Formula & Case & Functional & Remark & Result \\
\hline
amorphous mixed oxide of indium, gallium and zinc in the atomic proportions 1:1:2 & O atom (bonded to 1 Ga and 2 Zn; 3.44 Å from the defect) at an O vacancy holding one H (charge -1; as H on metal; the missing O was bonded to 2 Ga and 1 Zn; nearest metals In at 1.8 Å, Zn at 2.1 Å, Ga at 2.7 Å, In at 3.0 Å and Ga at 3.1 Å) & LAK on r2SCAN geometries & such values missed their lab check; a learned potential made the glass; it may ionize in a larger cell; metals trap two of the electrons, and in HSE06 such forms are almost never as stable as charge +1 & nuclear quadrupole coupling constant C_Q of ¹⁷O 5.26 MHz \\
amorphous-phase In$_2$O$_3$ & O atom (bonded to 4 In; 3.67 Å from the defect) at an O vacancy (charge +2; the missing O was bonded to 4 In; nearest metals In at 2.1 Å, In at 2.2 Å, In at 2.9 Å, In at 3.0 Å and In at 3.9 Å) & r2SCAN meta-GGA & such values missed their lab check; a learned potential made the glass & nuclear quadrupole coupling constant C_Q of ¹⁷O 3.55 MHz; asymmetry η$_Q$ of the quadrupole coupling tensor 0.70 \\
amorphous-phase InGaZnO$_4$ & O atom (bonded to 1 In and 2 Ga; 2.96 Å from the defect) at interstitial H (charge -1; as a hydroxyl; nearest metals Ga at 2.2 Å, Ga at 2.5 Å, Ga at 2.7 Å, Zn at 2.8 Å and In at 3.0 Å) & LAK on r2SCAN geometries & such values missed their lab check; a learned potential made the glass; metals trap two of the electrons, and in HSE06 such forms are almost never as stable as charge +1; includes a lasting rearrangement of the glass & nuclear quadrupole coupling constant C_Q of ¹⁷O 4.81 MHz \\
amorphous In-Ga-Zn oxide (In:Ga:Zn = 3:1:2) & O atom (bonded to 2 In, 1 Ga and 1 Zn; 3.50 Å from the defect) at an O vacancy (charge 0; the missing O was bonded to 2 In and 1 Ga; nearest metals In at 1.7 Å, In at 1.9 Å, Ga at 2.3 Å, In at 3.3 Å and In at 3.7 Å) & LAK on r2SCAN geometries & such values missed their lab check; a learned potential made the glass; it may ionize in a larger cell & nuclear quadrupole coupling constant C_Q of ¹⁷O 1.27 MHz \\